InZrTe2 (space group R3m); r2SCAN+rVV10; avg. Bader charge (In) 0.46 e; avg. Bader charge (Zr) 1.62 e; avg. Bader charge (Te) -1.04 e